Computed values

Crystal  Space group  Case  Method  Volume [Å³/atom]
LaLuAl$_{2}$O$_{6}$  Pmma  Pmma site ordering, fraction of unlike pairs = 33%  MACE-MPA-0 (machine-learned potential)  10.7